First-principles data

compound & symmetry & experimental value & functional & formation energy [eV/atom] \\
\hline
Pu2O3 & P-3m1 & formation enthalpy -408.7 kcal/mol, or -3.545 eV/atom (hexagonal, derived from high-temperature data corrected to 298 K, emf oxygen potentials) & r²SCAN+U & -3.47 \\